Calculated properties

DFT-r2SCAN gives MgPdGa in P-62m a DOS within ~0.4 eV of EF of 0.344 states/eV per atom.
PBEsol+D3(BJ) predicts that alpha-Cu2As2O7 (remark: not the ground state; doubtful: the moment doesn't fit the electron count, so bands are partly filled on this k-mesh) has a highest spin moment of any atom of 0.515 μ_B.
Stillinger-Weber (force field) predicts that the (010) surface of Hg2ZnTe3 in Cc (6.8 Å film) has a surface energy γ of 0.5 J/m^2.
DFT (LDA) gives neutral interstitial Co in Co2Ti5 in C2/c, No. 15 (28-atom cell, Co-rich) (remark: doubtful: it includes the strain energy of another functional's geometry) a formation enthalpy of -0.7 eV.
DFT-HSE06 gives CsRb2Au3As2 in R-3m a ΔHf of -0.6 eV atom⁻¹.
r2SCAN+rVV10 gives a 2D sheet of Bi2PbS4 in R-3m, No. 166 (1 layer) a conduction band minimum below the vacuum level of 5.2 eV.
DFT-r2SCAN gives AgCu3P4Se4 in Pm, No. 6 a ΔHf of -0.2 eV atom⁻¹.
HISS predicts that the (10-11) surface of CoAs2O6 in P-31m, No. 162 (6.1 Å film) (remark: not the ground state) has a highest spin moment of any atom of 2.720 μ_B.
DFT-HSE06 predicts that the (110) surface of Co2RhFe3 in P4/mmm, No. 123 (8.1 Å film) has a work function of 4.7 eV.
DFT-PBEsol gives the (010) surface of Ga4Ni2Ca3 in C2/m, No. 12 (6.4 Å film) a surface energy γ of 1.1 J/m^2.
DFT-r2SCAN predicts that a Sn atom occupying a Mg lattice site in YLa2Mg in C2/m, No. 12 (1 in 8) has an a of 7.598 Å, a b-axis length of 7.601 Å, a lattice parameter c of 9.861 Å, a ⟨dNN⟩ (dopant site, 12-fold coordination) of 3.514 Å and a ΔV/V (per-atom volumes) of -0.251 %.
DFT-r2SCAN gives a neutral Sr vacancy defect (16-fold site) in Ag2Au9Sr3 in C2/m, No. 12 (28-atom cell, from the pure elements) a formation enthalpy of 3.8 eV.
DFT-HSE06 gives the (110) surface of CoZr2Ge in P21/m, No. 11 (9.0 Å film) a work function of 4.5 eV.
LAK predicts that a Sb atom occupying an Al lattice site in double perovskite TaAlSr2O6 in Fm-3m, No. 225 (1 in 4) (remark: doubtful: it includes the strain energy of another functional's geometry) has a substitution energy E_sub of 8.0 eV.
PET-OMAD-S (machine-learned potential) gives a Hg atom occupying an Al lattice site (next to 6 Al, 2 Cu, 2 Ti and 2 W) in Al8CuWTi2 in Amm2, No. 38 (1 in 24) a substitution energy E_sub of 0.7 eV.
DFT-PBEsol gives Nb2TaC3 in P4/nmm, No. 129 a cell volume per atom of 11 Å3/atom.